DFT results

Task: estimate the HSE06@PBE result for HfS3 (space group P21/m, #11) (ε_[001] = -1%, uniaxial).
Answer: calculated band gap 2.01 eV
When unstrained HfS3 (ZrSe3 type, P21/m) is measured, the optical gap is 2.8 eV (optical absorption).